DFT results

formula, space group, case, functional, remark, result
trigonal K3NaMoWO8, No. 156, uniaxial [11-20] strain of +1%, SCAN0, "doubtful: the cells may differ in a second way, such as a distortion that only some of them made, so their differences needn't come from the stated change", theoretical band gap 7.31 eV
rhombohedral lutetium gallium oxide (LuGaO3), No. 167, -, WC, -, average electron effective mass 0.37 m_0
hexagonal titanium vanadium aluminum nitride (TiVAlN), No. 187, cell parameters taken from TiTaAlN, GGA-PBEsol, -, theoretical band gap 0.00 eV
SrGaAlTe4, P4/nbm, -, HSE, -, lowest q = 0 optical phonon frequency ν_opt (minus sign if imaginary) 42.31 cm⁻¹
2H delafossite AgAlO2, -, -, GGA-PBEsol, -, ΔHf -2.02 eV/atom
tetragonal calcium vanadium manganese phosphide (CaVMnP2), No. 119, -, r²SCAN, doubtful: it relaxed to a cell whose proportions differ from the given one's by over 8%, magnetization M 0.39 μ_B/atom
rhombohedral strontium calcium bismuth oxide (SrCaBi2O6), No. 146, -, AM05, -, hole effective mass (harmonic mean over directions) 2.556 m_0
In3AlN3P, P3m1, -, r²SCAN, doubtful, electron-phonon resistivity at 300 K 62.4 uOhm cm